## gas-phase abstraction Co(Me-amd)2 + OH → Co(CH3NC(CH2)NCH3)(Me-amd) + H2O, Me-amd: N,N'-dimethylacetamidinate
transition-state theory with Eckart tunneling on PW6B95-D3(BJ)//ωB97X-D3(BJ) results
remark: not checked against measurements; overstated, as the saddle lies below the reactants
log10 k at 100 °C (high-pressure limit, k in cm³ molecule⁻¹ s⁻¹): -9.3
log10 k at 200 °C (high-pressure limit, k in cm³ molecule⁻¹ s⁻¹): -9.4
log10 k at 300 °C (high-pressure limit, k in cm³ molecule⁻¹ s⁻¹): -9.8
log10 k at 400 °C (high-pressure limit, k in cm³ molecule⁻¹ s⁻¹): -10.2

## O3 adsorbed on ethylbenzene-precovered Ru(10-15) (1.8 PhEt/nm²), 1.69 nm² cell, PhEt: ethylbenzene
rev-vdW-DF2 results
remark: this method missed its lab check on clean surfaces; includes a transfer of charge that depends on the cell, and is probably overstated; an adsorbed state may be short-lived; only a state on top of the layer, and a chemisorbed one may have been missed; it may split as it lands
surface binding energy of the adsorbate, E_b (negative if bound): -1.09 eV

## the reaction CCHCH2CHCCHCHC* → CCHCHCHCCHCHC* + H* on Pt(111)
optB88-vdW//rev-vdW-DF2 results
remark: the same calculation in rev-vdW-DF2 missed its lab check
forward barrier E_a,fwd, referenced to the adsorbed reactant: 1.11 eV

## V_N near the Al0.5Ga0.5N/GaN(0001) interface, with the Al0.5Ga0.5N pseudomorphic, 4.1 Å into the Al0.5Ga0.5N from interface 2, the N face, (000-1), of GaN against Al0.5Ga0.5N, at a site bonded to 2 Al + 2 Ga
TASK results
remark: one site in one model; the same calculation in HSE06 missed its lab check
+1/0 trap level above the GaN valence band edge: 2.69 eV
0/-1 trap level above the GaN valence band edge: 3.00 eV

## interstitial O2 in amorphous In-Ga-O (In:Ga = 2:1), at a site beside a void where it rests at charge 0 as a triplet O2 molecule, with O bonded to In at 2.33 Å, In at 2.52 Å, and O bonded to In at 2.64 Å, In at 2.65 Å, Fermi level at the conduction band minimum, against O2 gas
r²SCAN results
remark: a learned potential made the glass; not checked against measurements, and a related check on crystals missed; without dispersion; one site in one model
defect formation energy, q = -1: 0.80 eV
defect formation energy, q = -2: 0.23 eV

## reaction Co(tmeda)Cl2(g) + 3 SiH3CH3(g) → CoSi2(s) + tmeda(g) + SiCl2(g) + 3/2 C2H2(g) + 15/2 H2(g), tmeda: tetramethylethylenediamine
ωB97M-V with measured sublimation enthalpies and rev-vdW-DF2's formation energy of the solid results
remark: this method missed its lab check
enthalpy of reaction at 298 K: 5.09 eV

## ordered ZnSe0.25S0.75 (space group P-43m), gold interstitial defect, an ordered alloy
HSE06 results
remark: a lower state may be missing; spin-orbit coupling matters here, and is left out; less sure for a partly filled d or f shell; the host's gap may be too narrow; this method missed its lab check
transition level (1+/1-) above E_v: 2.75 eV
transition level (1+/1-) below E_c: 0.29 eV

## fcc Cu Σ5 (310)[001] symmetric tilt GB with B on an interstitial site, one B atom per 0.20 nm² of boundary, pulled along its normal at 0 K with the lateral lattice held, 40-site bicrystal 3.6 Å across at its narrowest with boundaries 12 Å apart
PBEsol results
remark: not checked against measurements; too small to tell from the scatter between runs
relative change in ideal tensile strength σ_max from the clean-boundary value: 8.6 %

## gas-phase ion-pair formation e⁻ + BMe2(hfac) → BMe2⁺ + hfac⁻ + e⁻, hfac: hexafluoroacetylacetonato
B2GP-PLYP-D3(BJ)//ωB97X-D3(BJ) results
remark: not checked against measurements
0 K thermochemical limit for the reaction: 7.54 eV

## bare Ni(111), ordered monolayer of the carboxylic acid C13H10O2 (R-COOH → RCOO* + ½ H2, R = biphenyl-4-yl), 3.85 molecules per nm², 2 per cell
optB88-vdW on rev-vdW-DF2 geometries results
remark: not checked against measurements
average reaction energy per adsorbate (uncoated surface and gas as reference, negative = favourable): -1.89 eV

## baddeleyite-type HfO2, scandium–tantalum complex (Sc_Hf–Ta_Hf), charge -1, spin 1/2, about C1 symmetry, nucleus: Sc with 7 O at 2.06 to 2.34 Å, part of the defect, 3.25 Å from the atom with the most spin
r2SCAN on HSE06 geometries results
remark: transition-metal guests' couplings missed their lab check
isotropic component of the ⁴⁵Sc hyperfine interaction: 3.66 MHz
(A_∥ − a_iso)/2 for the ⁴⁵Sc nucleus: 0.46 MHz

## zinc-blende ZnSe (space group F-43m), substitutional phosphorus on the zinc site, charge +1, no free-carrier scattering
PBEsol (partly with r2SCAN force constants) + T-matrix and Boltzmann transport results
remark: the same calculation in r2SCAN missed its lab check on dopants that give free carriers; the defect's scattering is probably a little low; from a small supercell, whose images affect the defect strongly
κ_L at 300 K with 1 × 10¹⁷ defects/cm³: 18.1 W/(m·K)
phonon thermal conductivity at 300 K and a defect density of 1 × 10¹⁸ cm⁻³: 17.4 W/(m·K)
lattice thermal conductivity (LTC) with 1 × 10^19 defects/cm^3 at T = 300 K: 14.4 W/(m·K)
lattice thermal conductivity κ_L (300 K, 1e20 defects/cm³): 8.71 W/(m·K)
lattice thermal conductivity κ_L (300 K, 1e21 defects/cm³): 3.44 W/(m·K)

## single Sr atom on S-deficient freestanding monolayer 1T-HfS2, with a closest pair of S atoms removed from the top and bottom surfaces
RPBE on r2SCAN+rVV10 geometries results
remark: not checked against measurements; assumes that the spin changes freely
penetration barrier through the sheet from the landing site: 1.91 eV

## Si0.5Ge0.5(100) with OH on each dimer's Si and H on its Ge, alternating sides along the row, recoil ejection of H from the surface, kick along the outward normal to the H atom, which has 1 H-Ge bond to the surface and lies 0.64 Å below the highest atom, 1.22 nm² cell at 0 K, one trajectory after a recoil of 3.315 eV
r2SCAN molecular dynamics results
restoring force on H at 2.26 fs: 2.58 eV/Å
restoring force on H at 5.22 fs: 2.09 eV/Å
restoring force on H at 9.55 fs: 0.72 eV/Å
restoring force on H at 15.58 fs: 0.32 eV/Å

## Ga2O3 in the amorphous phase, O atom (bonded to 3 Ga; 3.99 Å from the defect) at an O vacancy holding one H (charge +1; as H on metal; the missing O was bonded to 3 Ga; nearest metals Ga at 1.7 Å, Ga at 1.9 Å, Ga at 2.3 Å, Ga at 3.0 Å and Ga at 3.7 Å)
LAK on r2SCAN geometries results
remark: such values missed their lab check; a learned potential made the glass
¹⁷O quadrupole coupling constant (C_Q): 3.81 MHz

## AlF3, recoiling Al atom, α-AlF3 structure, bonded to 6 F, 176-atom cell at 0 K, kicked along [1 -0.81 -0.19 0.09], 38° from pointing at a bonded neighbour, on a line that passes 1.0 Å from the F atom 3.4 Å ahead, one trajectory after a recoil of 42.8 eV
r2SCAN molecular dynamics results
recoil atom displacement after 404.63 fs: 0.17 Å